Q: What does ωB97M-V/SMD//B3LYP-D4 give for the aqueous oxidation of the Si-Si bond of Si(OSiH3)(SiH3)(OH)-SiH3 (a cluster model of silicon with oxygen) by peracetic acid (explicit solvation by 3 extra waters, 1 molar etchant, oxidation in more than one elementary step) (remark: this method missed its lab check)?
A: The ΔG‡(25 °C, largest rise from reactants or any earlier minimum) is 81.4 kJ/mol, the log10 k (Eyring, per bond, k in s⁻¹, 25 °C, 1 M etchant) is -1.5 and the log_10 of the second-order transition-state theory rate constant per bond in M⁻¹ s⁻¹ (25 °C, dilute limit) is -1.5.